Calculated properties

Q: What does PBE0-D3(BJ)//ωB97X-D3(BJ) give for the gas-phase dissociative electron attachment e⁻ + Fe(acac)2 → Fe(acac) + acac⁻ (acac: acetylacetonato) (remark: not checked against measurements; a ground state's spin is unsure)?
A: The thermochemical threshold energy at 0 K is 2.11 eV.

Q: What does transition-state theory on optB88-vdW//r2SCAN+rVV10 give for the reaction Ta(NtBu)(NMe2)3 → Ta(NtBu)(NMe2)2* + NMe2* (Ta(NtBu)(NMe2)3 = (tert-butylimido)tris(dimethylamido)tantalum) at a full inhibitor layer of aniline (bound by aniline → C6H6N* + ½ H2; 2.0 per nm²), less one molecule per cell, on bare W(110) (1.48 nm² cell, gas at 10 Pa) (remark: not checked against measurements; an unconfirmed saddle; with estimated vibrations)?
A: The Arrhenius activation energy of the reaction from the adsorbed state (250 °C) is 0.24 eV, the log10 of the rate constant of the reaction from the adsorbed state in s⁻¹ (250 °C) is 10.8, the log10 of the reverse rate constant in s⁻¹ (250 °C) is 11.6 and the log10 of the forward rate per site in s⁻¹, ignoring the reverse reaction (250 °C) is 4.1.